MoCl4* → MoCl3* + Cl* on Mo(321) precovered with 5.4 Al/nm², 1.11 nm² cell by rev-vdW-DF2 -> Mo-Cl distance in the transition state (breaking bond) 2.87 Å, magnitude of the transition state's imaginary frequency (rigid slab) 88 cm-1, net Bader charge on the adsorbate in the transition state -2.23 e, zero-point correction to the forward barrier -0.03 eV
MoOCl4* dissociation into MoOCl3* and Cl* on the Si-terminated (112) surface of tetragonal MoSi2 with 7.3 preadsorbed H atoms per nm², 1.24 nm² cell by rev-vdW-DF2 (remark: the saddle has no imaginary mode on a rigid slab; the surface itself rearranges; the layer rearranges into a higher form than its reference, and a lower one may exist) -> Mo-Cl distance in the transition state (breaking bond) 3.37 Å, net Bader charge on the adsorbate in the transition state -1.69 e, zero-point correction to the forward barrier -0.01 eV